Simulation summary

r2SCAN+rVV10 run on (3 1 0)-oriented antiperovskite SnSc₃C surface finished: surface formation energy = 1.9 J/m²